Computed values

| Crystal | Symmetry | System | Method | Remark | Result |
|---|---|---|---|---|---|
| amorphous In-Ga-Zn oxide (In:Ga:Zn = 2:3:1) | - | In atom (bonded to 5 O; 2.99 Å from the defect) at an O vacancy holding one H (charge +1; as H on metal; the missing O was bonded to 2 Ga and 1 Zn; nearest metals Ga at 1.7 Å, Ga at 1.7 Å, Zn at 2.6 Å, Ga at 3.5 Å and Zn at 3.5 Å) | HSE06 on r2SCAN geometries | such values missed their lab check, which had only other elements; a learned potential made the glass; includes a lasting rearrangement of the glass | C_Q (e²qQ/h) of ¹¹⁵In 106 MHz |
| P | Cmce | orthorhombic black phosphorus, a < c < b setting, relaxed (010)[101] shear | optB88-vdW | - | Cauchy shear stress at 1.4% shear strain 0.06 GPa; Cauchy shear stress at 3.5% shear strain 0.15 GPa; Cauchy shear stress at 7% shear strain 0.35 GPa; Cauchy shear stress at 10.5% shear strain 0.52 GPa; Cauchy shear stress at 12.2% shear strain 0.56 GPa; Cauchy shear stress at 14% shear strain 0.57 GPa |
| gas-phase reaction Nb(N(CH$_3$)$_2$)5 + Al(CH$_3$)$_3$ → Nb(N(CH$_3$)$_2$)4(CH$_3$) + Al(N(CH$_3$)$_2$)(CH$_3$)$_2$ | - | - | transition-state theory with Eckart tunneling on ωB97M-V//ωB97X-D3(BJ) | not checked against measurements; overstated, as the saddle lies below the reactants | log10 k at 100 °C (high-pressure limit, k in cm³ molecule⁻¹ s⁻¹) -14.8; log10 k at 200 °C (high-pressure limit, k in cm³ molecule⁻¹ s⁻¹) -15.4; log10 k at 300 °C (high-pressure limit, k in cm³ molecule⁻¹ s⁻¹) -15.8; log10 k at 400 °C (high-pressure limit, k in cm³ molecule⁻¹ s⁻¹) -16.0 |
| dimerized Si(100) (2×1) with a single Cl chemisorbed on every dimer atom | - | one impact of a neutral 25 eV F atom, impinging along the normal, aimed 0.1 Å from the highest Si, with the line 0.75 Å from an Cl atom 1.9 Å over the top and 0.10 Å from an Si atom in the top level, surface at 0 K, depths below the host's highest atom (above it negative) | r2SCAN molecular dynamics | one trajectory, not a mean | projectile d$_{NN}$ (t = 22.5 fs) 1.80 Å; projectile d$_{NN}$ (t = 27.7 fs) 1.94 Å; projectile d$_{NN}$ (t = 59.8 fs) 2.01 Å; projectile d$_{NN}$ (t = 138.5 fs) 1.80 Å; projectile d$_{NN}$ (t = 276.7 fs) 1.73 Å; projectile d$_{NN}$ (t = 363.2 fs) 1.75 Å |
| a-In-Hf-Zn-O (In:Hf:Zn = 3:1:2) containing an H_i defect | - | sample #3, 145 atoms | DD-PBE0 + transition-state theory with r2SCAN prefactors | a learned potential made the glass; the activation energy is too high, to judge by measurements on In-Ga-Zn oxides | Arrhenius activation energy of the defect diffusivity (q = +1, 100–400 °C) 1.25 eV; common logarithm of the pre-exponential diffusion constant D₀ in cm² s⁻¹, charge state +1, 100 to 400 °C -1.7 |
| beta-Si$_3$N$_4$ | - | Sr atom occupying a Si lattice site (SrSi), orientationally averaged, 1×10²⁰ cm⁻³ defects in the -2 charge state, Sr displaced on relaxation into an interstitial–vacancy-like pair, without phonon–carrier scattering | PBEsol (partly with r2SCAN force constants) + T-matrix and Boltzmann transport | the same calculation in r2SCAN missed its lab check on dopants that give free carriers; the defect's scattering is probably a little low; this method makes the pure crystal's conductivity far too high; a defect's relative effect may be much too large | reduction in lattice thermal conductivity at 300 K 68 % |
| hexagonal GaN | - | Li atom occupying a Ga lattice site neighboring a Fe atom occupying a Ga lattice site (LiGa–FeGa), charge 0, spin 5/2, about C1 symmetry, nucleus: N with 3 Ga at 1.94 to 1.96 Å and 1 Li at 2.30 Å, 3.84 Å from the atom with the most spin | r2SCAN on HSE06 geometries | the ground state is unsure; may be spin-contaminated; in a test radical the isotropic part was over 25% off the all-electron value | ¹⁴N isotropic hyperfine coupling constant 9.36 MHz; axial part b of the ¹⁴N hyperfine interaction (A∥ = a$_{iso}$ + 2b) 6.56 MHz |
| the gas-phase ligand exchange ReCl5 + SiH2I2 → ReCl4I + SiH2ClI | - | - | ωB97M-V//ωB97X-D3(BJ) | not checked against measurements; strong spin-orbit coupling is left out | Δ$_r$H(298 K) -26.8 kJ mol⁻¹; Δ$_r$G(100 °C, 1 bar) -31.7 kJ mol⁻¹; Δ$_r$G(200 °C, 1 bar) -32.9 kJ mol⁻¹; Δ$_r$G(300 °C, 1 bar) -34.1 kJ mol⁻¹; Δ$_r$G(400 °C, 1 bar) -35.3 kJ mol⁻¹ |
| amorphous In2O3 | - | O atom (bonded to 4 In; 3.93 Å from the defect) at interstitial H (charge -1; as a hydroxyl; nearest metals In at 2.6 Å, In at 2.7 Å, In at 2.7 Å, In at 2.7 Å and In at 2.9 Å) | DFT (r2SCAN) | not checked against measurements; a learned potential made the glass; it may ionize in a larger cell; metals trap two of the electrons, and in HSE06 such forms are almost never as stable as charge +1; without the cell's charged background, about 0.2 eV higher per unit of positive charge; with the core hole its sign may differ | initial-state ΔBE(O 1s) vs. the O mean in the defect-free film 0.37 eV; defect-induced initial-state shift in the O 1s binding energy of the same atom 0.08 eV |
| reaction Si(SiH$_3$)F$_2$-SiH$_3$ + HF$_2$⁻ (Si-Si cleavage, aqueous, Si cluster model) | - | 1 supplementary explicit water, [etchant] 1 mol/L, associative route offered as an alternative to the lowest one found | ωB97M-V/C-PCM//B3LYP-D4 | this method missed its lab check; rough, as a constrained structure stands in for a saddle; with so few waters the barrier may be far off | Gibbs free energy of activation ΔG‡ at 25 °C for the greatest climb from the reactants or any previously reached minimum 62.1 kJ mol⁻¹ |
| F-covered monoclinic HfO$_2$($\bar{1}$11), 18.3 F atoms/nm² | - | reaction Hf* + 4 F* + Hacac(g) → Hf vacancy + HfF3(acac)(g) + HF(g) at a top Hf atom (originally bonded to 6 F; already out on the surface, 6.3 Å from its lattice site), surface: rebuilt, cell area: 1.31 nm² | HSE06-D3(BJ)//r2SCAN+rVV10 | r2SCAN+rVV10 missed its lab check on which materials etch; the surface has many rebuilt forms, and lower ones may exist; the surface is metastable, as it has a lower form | overall reaction energy, normalized per atom removed 2.17 eV |
| unmodified ruthenium (0001) | - | ordered monolayer of the carboxylic acid C12H25NO2 (R-COOH → RCOO* + ½ H2, R = 11-aminoundecyl), molecular coverage 3.97 nm⁻², 1 per periodic cell | optB88-vdW on rev-vdW-DF2 geometries | not checked against measurements | average reaction energy per adsorbate (uncoated surface and gas as reference, negative = favourable) -2.74 eV |